DFT results

non-crystalline In–Ga–Zn oxide with [In]:[Ga]:[Zn] = 1:2:1, Ga atom (neighbours O at 1.87, 1.90, 1.92, 2.01 and 2.02 Å; nearest metal Ga at 2.88 Å; 5.08 Å from the defect) at an O vacancy (charge +1; the missing O was bonded to 1 In, 2 Ga and 1 Zn; nearest metals Ga at 1.8 Å, In at 2.4 Å, Ga at 2.4 Å, Zn at 2.4 Å and Ga at 3.5 Å); HSE06 on r2SCAN geometries (remark: a learned potential made the glass; this form is never the stable one in HSE06); spin-up minus spin-down s-electron count in the atomic PAW sphere 0.002 electrons; np↑ − np↓ within the atomic PAW sphere 0.002 electrons; l = 2 spin population in the atom's PAW augmentation sphere 0.001 electrons
an N dangling bond (backed by two Si) with S in place of the N near the interface of SiO2 on Si3N4, 6.0 Å into the amorphous Si3N4 from interface 2; HSE06 (remark: one site in one model); integrated spin density in charge state +1 1 μ_B; d(S–Si), shortest bond of the S atom, q = +1 2.136 Å; IAO charge on the sulfur atom (q = +1) -0.15 e; Hirshfeld spin population of the most spin-polarized atom, S, charge state +1 0.38 μ_B
monoclinic hafnia, Zr_Hf-O_i associate, charge -2, atom: Hf with 8 O at 2.05 to 2.36 Å, 2.1 Å from the defect; HSE06 ΔSCF on r2SCAN geometries (remark: such values missed their lab check, which had only other elements; the frozen core may make Hf's shifts 10 to 20% too large); Hf 4f core-level shift relative to the perfect crystal -0.67 eV
a Si dangling bond (backed by two Si and one O) near the interface of Al2O3 on Si(001), 0.6 Å into the Si from interface 1, the upper (001) face of Si against Al2O3, total charge 0, reaction: Si• + NH3 → Si-NH2 + H; RPBE (remark: one path at one site in one model; the bonds that change differ from those named; the released atom ends up bonded, not free; not checked against measurements); ETS − EFS 0.11 eV
gas-phase dissociative electron attachment e⁻ + Si(OH)(OMe)3 → Si(OMe)3⁻ + OH; ωB97M-V//ωB97X-D3(BJ) (remark: not checked against measurements); thermochemical threshold at 0 K 4.41 eV
Σ3 (22-1)‖(001)[1-10] asymmetric tilt grain boundary in CsCl-type RhAl; LAK + Landauer transport (remark: the same calculation in r2SCAN missed its lab check on pure metals' clean boundaries); resistance-area product 4.10 fΩ m²; mean reflection coefficient for electrons arriving from the (22-1) grain 61.6 %; mean reflection coefficient for electrons arriving from the (001) grain 65.7 %; area-normalized Landauer conductance 0.1554 ×10¹⁵ S/m²
pair of neutral Ga and Cs atoms in vacuum, lowest-lying state found, unrestricted orbitals; scalar-relativistic r2SCAN; difference between the numbers of majority- and minority-spin electrons at 1.5 Å 2; difference between the numbers of majority- and minority-spin electrons at 1.6 Å 2; difference between the numbers of majority- and minority-spin electrons at 1.8 Å 2; difference between the numbers of majority- and minority-spin electrons at 2 Å 2; difference between the numbers of majority- and minority-spin electrons at 2.2 Å 2; difference between the numbers of majority- and minority-spin electrons at 2.4 Å 2
silicon (Si), Au_Si-In_Si associate, net spin moment: 1 μB for charge -1, 0 μB for charge -2; HISS (remark: such barriers missed their lab check, and real ones can be far lower); classical thermal barrier for electron capture from the 1D configuration-coordinate model, starting charge state -1 0.00 eV; electron capture barrier from Marcus theory (initial charge state -1) 0.00 eV; Marcus barrier height for hole trapping at the defect with charge -2 2.18 eV
cubic elemental silver (Ag) (space group Fm-3m), freestanding [110]-oriented nanowire, 1.03 nm in diameter,, 14 atoms per period; RPBE on rescaled r2SCAN geometries; DOS at EF 0.272 states/(eV atom)
gaseous NbO(OH)2⁻, singlet, anion of: dihydroxooxoniobium; ωB97M-V//ωB97X-D3(BJ); singlet-to-triplet electronic energy change 0.44 eV
monoclinic YAl3N4 (space group Cm), Cl_N, alloy with ordered site occupancy, 2a crystallographic site with 4 adjacent aluminum atoms, 2.02 Å away on average; DD-RSH-CAM (remark: a lower state may be missing; a further charge may be stable); max. stable charge state q 2 e; lowest stable charge state 0.00 e
Rh/Rh(111), single adatom at a B-type step with alternating Rh and Cu edge atoms; PBEsol (remark: the adatom is metastable, as it's lower once it enters or rearranges the surface; the added element's arrangement is assumed); adsorption energy difference between the foot of the step and the terrace (step minus terrace, negative if the step is favored) -0.947 eV
C15 YPt2, at the r2SCAN equilibrium geometry; PBEsol; G/A (ballistic) across (001) 0.429 ×10¹⁵ S/m²; G/A (ballistic) across (110) 0.445 ×10¹⁵ S/m²; G/A (ballistic) across (111) 0.454 ×10¹⁵ S/m²
the reaction cyclo[CH(O)CHCHCHCHCH]* + O* → cyclo[CCHCHCH(O)CHCH]* + OH* on Mo(110); optB88-vdW//rev-vdW-DF2 (remark: the same calculation in rev-vdW-DF2 missed its lab check); Ea relative to separately adsorbed reactants 1.76 eV
tetragonal P42/nmc HfO2 with Mg substituting 6.25% of the cation sites and charge-compensating vacancies on 3.12% of the O sites, epitaxially strained to the (111) plane of the polar phase at +2% biaxial strain, in its own lowest-energy orientation, single Hf30Mg2O62 SQS; r2SCAN (remark: the same calculation in r2SCAN+rVV10 missed its lab check; the tetragonal cell is distorted, and is tetragonal only on average); average low-frequency dielectric constant at constant strain 29.0; static κ normal to the film at fixed strain, fourfold axis about 55° off the film normal 24.3; ε_min^S (static, smallest principal value) 19.6; intermediate principal static dielectric constant (strain-clamped) 30.2; maximum principal static dielectric constant, strain-clamped 37.1
α-quartz germania (space group P3121), Cu_i, at the chemical-potential limit giving the lowest formation energy, Δμ(Cu) = 0 eV (elemental reference); r2SCAN with HSE06 band edges (remark: a lower state may be missing; an unsure finite-size correction; not checked against measurements); E_form at the VBM (q = +3) -3.83 eV; E_form at the VBM (q = +2) -4.25 eV